First-principles data

With ωB97M-V//r2SCAN+rVV10, we obtain for the reaction Zr* + 4 F* + 3 CH3OH(g) → Zr vacancy + ZrF(OCH3)3(g) + 3 HF(g) at a top Zr atom (originally bonded to 6 F) on amorphous ZrF4 (1.39 nm² cell) (remark: r2SCAN+rVV10 missed its lab check on which materials etch; one site of one small amorphous model) an energy change of the overall reaction per etched atom of 4.26 eV.

Calculations on Mg interstitial in a-Ti₃₈B₂₅N₃₇ (relaxed from the largest voids, mean over sites) with PBEsol on r2SCAN geometries (remark: the same calculation in r2SCAN missed its lab check; a learned potential made the glass; other atoms move most in some hops; single hops understate the barrier to diffusion) yield a smallest single-jump activation barrier of 1.42 eV and an insertion energy at the transition state of the easiest hop, with respect to bulk Mg of 0.95 eV.

Calculations on cleavage of Si₃H₈* into SiH₃SiH₂SiH₂* + H* on a tetragonal MoSi₂(112) slab terminated by Si and pre-covered by 1.8 C₆H₆ per nm² (1.65 nm² cell) with r2SCAN+rVV10//rev-vdW-DF2 (remark: not checked against measurements; an adsorbed state may be short-lived) yield a reaction energy relative to isolated adsorbed species, without coadsorbate interactions of -0.74 eV.

With r2SCAN on r2SCAN+rVV10 geometries, we obtain for a free-standing (001) slab of monoclinic (P21/c) Hf₀.₅Zr₀.₅O₂ with 6 cation layers (Hf and Zr in alternate planes, 2×1 cell, bare, doped with 1 Ba for Hf and 1 O vacancy per 53 Å² cell, dopants in the second cation layer at the face with the lower vacuum level before doping) (remark: the same calculation in r2SCAN+rVV10 missed its lab check) a barium segregation energy from the film interior, negative if favorable of -1.037 eV per Ba.

Calculations on the reaction Si-H + HBr → Si-Br + H2 of one molecule with one Si-H bond in silicon-rich amorphous SiN:H containing 13 at.% hydrogen (modeled as Si₅₂N₅₆H₁₆) (at one 1.48 Å bond picked as typical, with the attacked Si bonded to 1 H and 3 N, and the leaving H to 1 Si) with PBE0-D3(BJ) on r2SCAN+rVV10 geometries (remark: the glass is a bond-switching model; the molecule splits at another bond first) yield a calculated HOMO–LUMO gap of the product cell at Γ of 4.08 eV.

With DFT (r2SCAN), we obtain for the Sn vacancy neighboring Nb substituting for Sn in rutile O₂Sn (in the lowest form on its migration path) (remark: not checked against measurements) a relaxation volume (charge state -3, electron reservoir at the VBM) of 7.7 Å^3 and a relaxation volume in charge state -3 with the Fermi level at the conduction band minimum of -18.0 Å^3.

Calculations on the nearest metal to an H on metal at an O vacancy holding one H (charge +1) in amorphous Ga-Zn oxide (Ga:Zn = 1:2) with LAK on r2SCAN geometries (remark: such values missed their lab check; a learned potential made the glass; some sites include a lasting rearrangement of the glass) yield an upper end of the range of unsigned ⁷¹Ga quadrupole couplings C_Q at 16 such gallium sites of 35.1 MHz, a 1σ width of the distribution of ⁷¹Ga quadrupolar coupling magnitudes C_Q over 16 sites where that atom is gallium of 7.6 MHz, an average absolute ⁷¹Ga C_Q of the 13 Ga sites with 3 O bonds and 1 H bonds of 16.8 MHz and an average absolute ⁷¹Ga C_Q of the 3 Ga sites with 4 O bonds and 1 H bonds of 18.3 MHz.

With DFT (LDA), we obtain for perovskite BaZrO3 with 1 Bi for Ba and 1 Na for Ba in 8 formula units (lowest arrangement found, stress-free, space group Pm, pseudocubic axes a ≤ b ≤ c) (remark: not checked against measurements) a lattice parameter along the a axis of 4.116 Å, a cell length b of 4.140 Å, a lattice constant c of 4.151 Å, a V per formula unit of 70.73 Å^3, an average M–X–M angle between connected octahedra of 167.9 degrees and a maximum angular distortion of the unit cell from 90° of 0.2 degrees.

With DFT (r2SCAN), we obtain for Y on Ca's site next to interstitial H in CaF2 (Fm-3m) (charge 0, C4v symmetry, local vibrational mode: the 3rd highest of 3, mostly of atoms other than the defect's H) (remark: may lie within the host's longitudinal optical band) a harmonic wavenumber ν̃ of 454 cm^-1.

With DFT (r2SCAN), we obtain for Cr hopping between interstitial positions in rhombohedral perovskite AlLaO₃ (path: the lowest for long-range travel, charge +2) (remark: rough, as the host's stress is far from linear; a rival form or path lies close; not checked against measurements) a pressure derivative of the migration barrier, dE_m/dP of 5.1 Å^3.

Calculations on the band of the O-H stretch of OH bonded to Si (the higher in wavenumber of 2 such; one mode per cell) at the reacting site after the step Zn-O-H* + HfCl4 → Zn-O-HfCl3* + HCl (earlier: ZnMe2 binds at O-H and loses Me as CH4, then H2O replaces the grafted group's Me with OH, releasing CH4) on α-cristobalite SiO2(101) with 4.9 single silanols per nm² (1.6 nm² cell) with rev-vdW-DF2 (remark: the product may have lower forms) yield an average length of the stretching bonds of 0.972 Å.

With rev-vdW-DF2, we obtain for platinum cluster (n = 5) on a monolayer MoSe₂ support (unreacted with the surface) (remark: the same calculation in r2SCAN+rVV10 missed its lab check; the program warned about an electronic state; the flat form may be barely stable, or a saddle) an E_upright/heaped − E_flat of -1.18 eV.

With optB88-vdW//rev-vdW-DF2, we obtain for HfH(NH2)CpCl2 adsorbed on Hf/N-terminated HfN(100) (remark: the same calculation in rev-vdW-DF2 missed its lab check) a formation energy referenced to solid Hf and gas-phase CH₄, HCl, NH₃ and H₂ of -3.54 eV.

Calculations on the reaction Si-O + NH3 → Si-NH2 + H-O of one molecule with one Si-O bond in glassy TiSi₂O₆ (at one 1.61 Å bond picked as typical, with the attacked Si bonded to 4 O, and the leaving O to 2 Si at an angle of 134° to the bond, before the molecule comes) with r2SCAN+rVV10 (remark: a learned potential made the glass) yield a Bader effective charge of the Si being attacked of 3.25 e and a net Bader charge on the departing O of -1.62 e.

With DFT (r2SCAN), we obtain for Cr on Zr's site in ZrC (Fm-3m) (remark: not checked against measurements) a solution energy of Cr relative to bulk Cr and bulk Zr of 3.57 eV.

Calculations on the etch step (*Ge)(*GeH)2Ge(OH) + H2O(g) → (*Ge)(*GeH)Ge(OH)2 + *GeH2 (H2O breaking the Ge-Ge chain bond) on Ge(110), with one H on each top Ge atom (1.36 nm² cell) with RPBE//r2SCAN+rVV10 (remark: not checked against measurements) yield a ΔE_ads prior to reaction (< 0 when bound) of -0.11 eV and an energy of reaction (infinitely separated reactants to product) of 1.52 eV.

With ωB97M-V/SMD//B3LYP-D4 with no outer waters, we obtain for the aqueous conversion of [Ce(C3H6NO3)(H2O)6]²⁺ (capped square antiprismatic, doublet, ligand bound by 1 alcohol OH, 1 amine N and 1 carboxyl O, protonated at coordinated alcohol O) to [Ce(C3H6NO3)(H2O)7]²⁺ (tricapped trigonal prismatic, doublet, ligand bound by 1 amine N and 1 carboxyl O, protonated at alcohol O) (balanced by liquid water; ligand, in any protonation state: L-serinate) (remark: not checked against measurements) a standard Gibbs energy change (ΔG°, 25 °C) of 24.0 kJ/mol.

With r2SCAN+rVV10//rev-vdW-DF2, we obtain for CHOH on Ru(101̄5) at an initial Cp coverage of 1.8 nm⁻² (1.69 nm² cell) (remark: the same calculation in rev-vdW-DF2 missed its lab check on clean surfaces; the clean surface's cell may differ in width) an adsorption energy relative to that on the clean surface (positive = destabilized) of -0.05 eV.

With r2SCAN with a full core hole, we obtain for an O atom (neighbours Ga at 1.82 Å (which has 4 O), Ga at 1.84 Å (4 O), In at 2.52 Å (6 O)) in a-In-Ga-O (cation ratio In:Ga = 1:2) (defect-free, quenched sample 7, 1 eV broadening, energy scale calibrated to ZnO's measured peak) (remark: such values missed their lab check; a learned potential made the glass) an O K-edge absorption onset at a cross section of 0.25 Mb of 532.12 eV, a normalized first moment of the O K-edge XAS spectrum over 528–548 eV of 538.15 eV, an energy of the 1st of 2 peaks in the oxygen K-edge X-ray absorption spectrum of 533.7 eV and an O K-edge XAS peak position (peak 2 of 2) of 536.7 eV.

Calculations on Ir substituting for Al in AlAs₄In₃ (P4̄3m) (an ordered alloy, in the growth that favours it most, with chemical potentials relative to the elements of -1.1 eV for Ir and -0.93 eV for Al) with r2SCAN+rVV10 with HSE06 band edges (remark: the defect may not keep this charge in a larger cell; not checked against measurements) yield a formation energy at the VBM for charge state +3 of 2.92 eV and a formation energy at the VBM for charge state -2 of 5.54 eV.

With detailed balance with unit sticking on r2SCAN+rVV10//rev-vdW-DF2, we obtain for CH3CH(CH3)OH adsorbed on Pt(111) (remark: the same calculation in rev-vdW-DF2 missed its lab check on binding energies) a log10 of the desorption rate constant in s⁻¹ at 200 °C of 6.9, a log10 of the desorption rate constant in s⁻¹ at 300 °C of 8.5 and a log10 of the desorption rate constant in s⁻¹ at 400 °C of 9.6.

Calculations on Ti at the Σ5(001) twist GB in fcc Cu (substituting for Cu, 1.56 solute atoms per nm²) with PBEsol + Landauer transport (remark: the same calculation in r2SCAN missed its lab check on pure metals' clean boundaries; what a magnetic solute adds depends strongly on the functional; the functionals differ on the solute's moment; may not be converged; its magnetic state is unsure) yield a ΔγGB (specific resistance change from the clean GB) of 0.257 fΩ m², a Sharvin-corrected specific resistance of 0.417 fΩ m², a mean probability of electron backscattering at the interface of 31.7 % and a ballistic Landauer conductance per unit area of 0.7586 ×10¹⁵ S/m².

With harmonic transition-state theory on optB88-vdW//rev-vdW-DF2, we obtain for Cl loss from adsorbed SiCl₄ to give SiCl₃* and Cl* on the Co/Si termination of CoSi(100) in the presence of preadsorbed Si (13.7 atoms nm⁻²) (1.17 nm² cell) (remark: the same calculation in rev-vdW-DF2 missed its lab check on clean surfaces' barriers; the saddle is mainly another motion than the bond's breaking; may be too fast, as any rise to the separated fragments isn't counted) a log10 of the forward rate constant in s⁻¹ at 200 °C of 6.1, a log10 of the forward rate constant in s⁻¹ at 300 °C of 7.2, a log10 of the forward rate constant in s⁻¹ at 400 °C of 7.9 and a log₁₀ of the surface reaction probability per collision from the gas phase at 300 °C of -4.1.

Calculations on a freestanding (100)-oriented antipolar Pbca Hf₀.₅Zr₀.₅O₂ thin film with a thickness of 6 cation layers (indexed on a 10.0 × 5.2 × 5.1 Å cell, Hf and Zr in alternate planes, with 1 × (3 O replaced by 2 N) on each face per 27 Å² cell) with r2SCAN+rVV10 (remark: not checked against measurements) yield an average metal–nitrogen bond distance for N bonded to 4 cations on the side with the higher vacuum level of 2.17 Å, a mean Bader charge qB of nitrogen with 4 cation neighbours at the face where the vacuum level is higher of -1.72 e, an average metal–oxygen bond distance for O bonded to 2 cations on the side with the higher vacuum level of 2.03 Å and a mean Bader charge qB of oxygen with 2 cation neighbours at the face where the vacuum level is higher of -1.30 e.

With r2SCAN+rVV10, we obtain for one C atom on free-standing graphene with a Stone-Wales defect (remark: r2SCAN+rVV10 missed the one such barrier measured; bonds of the sheet break open; changing places with one of the sheet's atoms may be far easier) a saddle-point energy for passage through the sheet relative to the isolated atom of -3.10 eV and a penetration TS energy referenced to an adatom on the defect-free sheet of -2.10 eV.

With r2SCAN on HSE06 geometries, we obtain for Hf substituting for Al neighboring Hf substituting for Al in alpha-Al₂O₃ (R3̄c) (charge +1, spin 1/2, about D3 symmetry, nucleus: Al with 6 O at 1.84 to 1.97 Å, 3.27 Å from the atom with the most spin, mean of 6 alike) a ²⁷Al nuclear quadrupole coupling constant (NQCC) of 2.17 MHz and a net spin within the atom's Voronoi cell of 0.000 electrons.

With LAK on r2SCAN geometries, we obtain for an O atom (bonded to 1 In, 1 Ga and 1 Zn; 2.62 Å from the defect) at an O vacancy with one H 2.8 Å away (charge -1; as H on metal; the missing O was bonded to 2 Ga and 2 Zn; the metals nearest to the vacant site are Ga at 1.5 Å, Ga at 1.6 Å, Zn at 2.5 Å, Zn at 2.8 Å and Ga at 3.6 Å) in low-density a-InGaZnO₄ (ρ = 5.24 g/cm³) (remark: such values missed their lab check; a learned potential made the glass; metals trap two of the electrons, and in HSE06 such forms are almost never as stable as charge +1) a ¹⁷O C_Q of 4.90 MHz.

With r2SCAN+rVV10//rev-vdW-DF2, we obtain for Mo(NH₂)(PF₃)₄ adsorbed on the Mo/N-terminated (001) surface of β-Mo₂N (remark: the same calculation in rev-vdW-DF2 missed its lab check; some starts fell apart, so it may be short-lived) a formation energy referenced to solid Mo and gas-phase HF, PH₃, NH₃ and H₂ of -12.51 eV.

With r2SCAN+rVV10, we obtain for a surface Ti atom (bonded to 8 Si, and to O of the adsorbate; 0.1 Å above the adsorbate-free surface's top heavy atom; one of 2 alike) beside intact adsorbed Ti(OiPr)4 on clean C54-TiSi₂(001) (coverage 0.64 per nm²) (remark: the thin slab distorts; the surface is metastable, as it has a lower form) a min. Ti-Si bond distance of 2.63 Å, a longest Ti–Si bond length of 2.94 Å and a substrate–adsorbate bond distance d(Ti–O) of 1.95 Å.

Calculations on a surface Ti atom (bonded to 5 N, and to Br of the adsorbate; level with the adsorbate-free surface's top heavy atom) beside adsorbed atomic Br on clean (100)-oriented TiN surface (coverage 0.86 per nm²) with PBEsol ΔSCF on r2SCAN+rVV10 geometries (remark: its lab check passed, but had no case like this) yield a Ti 2p3/2 BE shift from the substrate signal of 0.35 eV.

With r2SCAN + one-dimensional multiphonon theory with HSE06 coupling, we obtain for In substituting for Hf in ferroelectric orthorhombic HfO₂ (net spin 2 μB at charge +1 and 1 μB at charge 0) (remark: the same atoms are lower as another defect; one charge would lose its carrier to a band; from an extrapolated curve; such values missed their lab check badly, and real capture can be far faster) a hole capture cross section by direct multiphonon emission at 300 K for the defect in charge state 0 of 4.6e-18 cm².

Calculations on Sc substituting for Mo in CMo₂ (Pbcn) (rich limits set by the pure elements or spontaneous vacancies, ignoring other compounds) with RPBE on r2SCAN geometries (remark: not checked against measurements) yield a heat of solution of bulk scandium at the Mo-rich limit of -0.80 eV and a heat of solution of bulk scandium at the C-rich limit of -1.08 eV.